Si(100)-2×1 with the dangling bond of every dimer atom saturated by one H, etch step (*O)(*Si)(*SiH)SiF + HF(g) + H2O(g) → (*Si)(*SiH)SiF2···*OH + H2O(g) (HF adding across the Si-O back bond, with H2O as the proton's relay; O inserted in one of its back bonds), supercell cross-section 1.18 nm² | r2SCAN+rVV10 (remark: this method missed its lab check on barriers) | energy barrier from the adsorbed reactants to the transition state: 0.66 eV | ETS (relative to separated reactants): -0.30 eV | reverse barrier from the adsorbed products: 0.14 eV
α-cristobalite SiO2(101) with 4.9 single silanols per nm², reaction O-Hf(C5H5)2Cl* + H2O → O-Hf(C5H5)2(OH)* + HCl (co-reactant's ligand exchange; following O-H* + HfCp2Cl2 → O-Hf(C5H5)2Cl* + HCl; the grafted Hf is bonded to one O of the surface), 1.63 nm² cell | RPBE//r2SCAN+rVV10 (remark: r2SCAN+rVV10 missed its lab check on barriers; a higher saddle may lie on the way) | activation barrier from the adsorbed state: 1.16 eV | TS energy vs. separated reactants: 0.85 eV | ΔE‡_rev (referenced to an intermediate): 0.57 eV | energetic span of the reaction path, desorption included (largest rise from any state to a later one): 1.26 eV